Simulation summary

Formula & Symmetry & Case & Functional & Remark & Result \\
\hline
B interstitial close to the Si(001)/Si4O5N2 interface & - & 0.5 Å into the amorphous Si4O5N2 from interface 2, bonded to 1 O + 2 Si at charge +1, bonded to 1 N + 1 O + 1 Si at charge -1, Fermi level at the VBM of Si, against α-rhombohedral B & HSE06 & one site in one model; not checked against measurements & formation energy for a defect charge of 0 2.59 eV \\
scandium-doped ZrO2, monoclinic P21/c polymorph, 12.5% cation-site substitution, 3.12% of O sites vacant as compensation & - & in-plane lattice fixed to the polar phase's (111) plane at +2% biaxial strain, most stable orientation of this phase, one Zr28Sc4O62 special quasirandom structure & r2SCAN & not checked against measurements & shortest lattice parameter of the pseudocubic cell 5.004 Å; bpc (apc ≤ bpc ≤ cpc) 5.150 Å; long-axis lattice parameter of the pseudocubic cell 5.341 Å \\
amorphous Ga-Zn-O with Ga:Zn = 1:2 & - & O atom (of a hydroxyl; neighbours Ga at 1.94 Å (which has 4 O), Zn at 2.04 Å (4 O), Zn at 2.18 Å (2 O); H at 1.005 Å; 1.01 Å from the defect) at interstitial H (charge -1; as a hydroxyl; nearest metals Ga at 2.5 Å, Zn at 2.6 Å, Zn at 2.7 Å, Zn at 2.8 Å and Ga at 2.8 Å) & r2SCAN & such values missed their lab check; a learned potential made the glass; metals trap two of the electrons, and in HSE06 such forms are almost never as stable as charge +1 & electric quadrupole coupling constant C_Q of the O-17 nucleus -4.00 MHz; asymmetry parameter η of the electric field gradient tensor 0.37 \\
hydroxylated α-cristobalite SiO2(101) (single silanols, 4.9 OH/nm²) & - & C atom (in a molecule with no bond to the surface; bonded to 3 H and N; one of 4 alike) of intact adsorbed tetramethylethylenediamine, θ = 0.61 nm⁻² & HSE06 ΔSCF on r2SCAN+rVV10 geometries & its lab check passed, but had no case like this & C 1s binding energy (referenced to the vacuum level of the adsorbate-free surface, calibrated to one measured line) 291.81 eV \\
α-alumina & - & (Cl_O + Mg_Al) complex, charge +1, spin 1/2, about C1 symmetry, nucleus: O with 3 Al at 1.85 to 1.96 Å and 1 Mg at 2.22 Å, 2.65 Å from the atom with the most spin & HSE06 & this charge is never the stable one & isotropic part of the ¹⁷O hyperfine tensor -4.37 MHz; anisotropic part b of the ¹⁷O hyperfine interaction (A∥ = a_iso + 2b) -5.20 MHz; ¹⁷O NQCC 2.94 MHz; ηQ 0.21; local spin population from Voronoi analysis 0.028 electrons; s-projected spin magnetization within the atom's PAW sphere 0.001 electrons \\
interstitial B at the Σ5 (310)[001] symmetric tilt grain boundary in θ-CuAl2 & - & areal solute density 2.2 atoms/nm² & LAK + Landauer transport & the same calculation in r2SCAN missed its lab check on pure metals' clean boundaries; may include another fault beside the boundary; may not be converged & solute-induced increase in specific grain boundary resistance 0.199 fΩ m²; RA 0.723 fΩ m²; ⟨R⟩, average electron reflection probability 39.6 %; Landauer conductance per unit area 0.5482 ×10¹⁵ S/m² \\
amorphous In-Ga-Zn oxide (In:Ga:Zn = 5:1:6) & - & O atom (neighbours Zn at 1.93 Å (which has 4 O), Zn at 2.10 Å (4 O), In at 2.13 Å (5 O), In at 2.42 Å (4 O); 3.05 Å from the defect) at an O vacancy with one H 2.5 Å away (charge -1; as H on metal; the missing O was bonded to 2 In and 2 Zn; the metals nearest to the vacant site are In at 1.6 Å, In at 1.9 Å, In at 2.5 Å, Zn at 2.5 Å and Zn at 2.8 Å) & r2SCAN & such values missed their lab check; a learned potential made the glass; it may ionize in a larger cell; metals trap two of the electrons, and in HSE06 such forms are almost never as stable as charge +1; includes a lasting rearrangement of the glass & electric quadrupole coupling constant C_Q of the O-17 nucleus -2.51 MHz; asymmetry parameter η of the electric field gradient tensor 0.65 \\
an intermediate of the gas-phase ligand exchange Ta(N(CH3)2)5 + AlH(CH3)2 → TaH(N(CH3)2)4 + Al(N(CH3)2)(CH3)2 & - & singlet, with both the old and the new bonds & ωB97X-D3(BJ) & - & Al–N distance (bond formed in the reaction) 1.95 Å; MBO of the Al–N bond that forms in the reaction 0.64 \\
gaseous Cr(CO)4(CNMe) & - & name: tetracarbonyl(methyl isocyanide)chromium & ωB97X-D3(BJ) & - & ZPE correction 2.236 eV \\
TiB2 & P6/mmm & Ta on Ti's site & r2SCAN & - & Ta Bader charge 1.55 e; Ta magnetic moment 0 Bohr magnetons; trace of the relaxation volume tensor 1.7 Å³; shortest Ta-B interatomic distance 2.40 Å; shortest Ta-Ti interatomic distance 3.03 Å \\
amorphous In-Ga-O with In:Ga = 1:5 & - & O atom (bonded to 3 Ga; 2.98 Å from the defect) at an O vacancy holding one H (charge +1; as H on metal; the missing O was bonded to 3 Ga; nearest metals Ga at 2.0 Å, Ga at 2.1 Å, Ga at 2.2 Å, In at 3.5 Å and In at 3.7 Å) & HSE06 on r2SCAN geometries & such values missed their lab check; a learned potential made the glass & electric quadrupole coupling constant C_Q of the O-17 nucleus 6.55 MHz \\
C on O's site near the interface of amorphous SiO2 on amorphous InGaZnO4 (model 2) & - & 1.7 Å into the amorphous SiO2 from interface 1 & HSE06 & one site in one model; a metastable level; includes a wider rearrangement of the stack; an unsure charge correction; this method missed its lab check & (+4/+3) charge transition level above the VBM of amorphous InGaZnO4 1.99 eV; (+3/+2) charge transition level above the VBM of amorphous InGaZnO4 2.09 eV \\
O migration toward the interior of RuAl at its Al/Ru-terminated (110) facet & - & θ_O = 1.3 atoms/nm², lowest surface minimum → lowest subsurface minimum ≤ 2.15 Å deep & BEEF-vdW + harmonic transition-state theory on rescaled rev-vdW-DF2 geometries and vibrations & not checked against measurements & rate constant at 200 °C expressed as log₁₀(k/s⁻¹) -10.2; rate constant at 300 °C expressed as log₁₀(k/s⁻¹) -6.1; rate constant at 400 °C expressed as log₁₀(k/s⁻¹) -3.2 \\
HfZrO4 & Pc & La on Zr's site next to Y on Hf's site, polar orthorhombic phase, Hf and Zr in alternate (001) planes, charge -1, spin 1/2, about C1 symmetry, nucleus: La with 8 O at 2.27 to 2.84 Å, part of the defect, 2.33 Å from the atom with the most spin & PBEsol on HSE06 geometries & this charge is never the stable one; the isotropic part lacks core polarization & isotropic hyperfine constant a_iso of ¹³⁹La 58.8 MHz; ¹³⁹La dipolar hyperfine term A_dip (A∥ = A_iso + 2A_dip) 55.4 MHz \\
gas-phase protolysis TiCpCl3 + N2H4 → Ti(NH2NH)Cl3 + CpH & - & - & r2SCAN-D4//ωB97X-D3(BJ) & the same calculation in ωB97M-V missed its lab check on activation energies & activation enthalpy at 298 K relative to the separated reactants on the singlet surface 64.2 kJ mol⁻¹ \\
bixbyite indium oxide & Ia-3 & point defect N_O, charge state -1, free-carrier scattering neglected, defect concentration 1 × 10²⁰ cm⁻³ & PBEsol (partly with r2SCAN force constants) + T-matrix and Boltzmann transport & the same calculation in r2SCAN missed its lab check on dopants that give free carriers; the defect's scattering is probably a little low & average rate of phonon scattering by defects at 0.5 THz 0.0036 ns⁻¹; average rate of phonon scattering by defects at 1 THz 0.057 ns⁻¹; average rate of phonon scattering by defects at 1.5 THz 0.30 ns⁻¹; average rate of phonon scattering by defects at 2 THz 1.1 ns⁻¹; average rate of phonon scattering by defects at 3 THz 6.2 ns⁻¹; average rate of phonon scattering by defects at 4 THz 11 ns⁻¹ \\
a-LaAlO3 & - & reaction Al-O + H2S → Al-SH + H-O of one molecule with one Al-O bond, in the product, attacked Al[4O] on a representative 1.72 Å bond, leaving O[1Al, 2La] at 127° and 127° to the bond & r2SCAN+rVV10 & a learned potential made the glass; other bonds change too; the molecule falls apart with no barrier; the attacked bond doesn't fully break & net Bader charge of the aluminum atom under attack 2.48 e; AIM charge on the departing oxygen atom -1.45 e; partial charge (Bader) on the molecule's S -0.72 e; q_Bader(transferred H) 0.59 e \\
Si/1T-HfSe2 monolayer (single adatom) & - & - & rev-vdW-DF2 & not checked against measurements & Ead, free-atom reference (negative for exothermic adsorption) -2.673 eV \\
C-type yttrium oxide & - & point defect Ge_Y, Y site surrounded by 6 O atoms averaging 2.28 Å away, m_tot(q = -2) = 1 μB, m_tot(q = -3) = 0 μB & HSE06 & such energies were too low in their lab check & vertical photoionisation energy for electron release from charge state -3 1.30 eV \\
4H-silicon carbide & P6_3mc & (P_C + H_i) complex, C k-site, spin moment 1 μB at q = +1, 0 μB at q = 0, not the ground-state structure at q = +1 but a metastable one & HSE06 + one-dimensional multiphonon theory & one charge is never the lowest (negative U); near or past the s-wave limit, so it only shows fast capture; such values missed their lab check badly, and real capture can be far faster & hole-capture cross section of the 0 charge state at 300 K, direct multiphonon process 3.7e-14 cm²; hole-capture cross section of the 0 charge state at 150 K, direct multiphonon process 5.3e-14 cm²; hole-capture cross section of the 0 charge state at 450 K, direct multiphonon process 2.9e-14 cm²; hole trapping coefficient at 300 K via direct multiphonon emission, trap charge state 0 prior to capture 3.4e-07 cm³/s; activation energy of the hole capture cross section near 300 K for charge state 0 -0.01 eV \\
(2×1)-reconstructed Si0.5Ge0.5(100) with each dimer atom capped by a single H & - & Si atom (in Cl5Si2; bonded to 2 Cl and Si, and to Si of the surface) of the adsorbed product of the step Si-H* + Si2Cl6 → Si-Si(SiCl3)Cl2* + HCl (SiCl3 = trichlorosilyl), θ = 0.82 nm⁻² & HSE06 ΔSCF on r2SCAN+rVV10 geometries & its lab check passed, but had no case like this; one random arrangement of the alloy; the product may have lower forms & Si 2p3/2 binding energy (referenced to the vacuum level of the adsorbate-free surface, calibrated to one measured line) 106.35 eV; Si 2p3/2 CLS relative to the substrate component 2.35 eV \\
c-[CCCH2CH2CCHCH2CH2]* + O* → c-[CCCH2CH2CCCH2CH2]* + OH* on Ir(100) & - & - & RPBE//rev-vdW-DF2 & not checked against measurements & reaction energy relative to isolated adsorbed species, without coadsorbate interactions -0.52 eV \\
aqueous cleavage of the Si-N bond of Si(SiH3)2(NH2)-NHSiH3 (a cluster model of silicon-rich nitride) by water (helped by H3PO4) & - & 3 extra explicit H2O, [etchant] = 1 M, associative pathway & LC-ωPBE-D3(BJ)/SMD//B3LYP-D4 & this method missed its lab check; in ωB97M-V/SMD it lies below a neighboring minimum, so is no barrier from that side & G_rel of the 4th TS (H transfer, 25 °C, zero at separated reactants) -11.2 kJ mol⁻¹ \\
H interstitial in an amorphous In-Ti mixed oxide (In:Ti = 5:1 by moles of metal) & - & EF at the CBM, referenced to ½H2 & r2SCAN & a learned potential made the glass; not checked against measurements; single trapped electrons weren't searched, and may be lower in hybrids & SD of E_form over sites (charge state +1) 0.27 eV; standard deviation of the formation energy over sites in charge state -1 (only hydride configurations counted for charge -1) 0.29 eV \\